When Ru₂CuAl (Pmmm, #47) (constrained to the Pt₂CuAl lattice) is calculated with LDA, the density of states within about 0.2 eV of the Fermi level is 1.384 states/eV per atom and the mean Fermi velocity is 3.005 10⁵ m/s.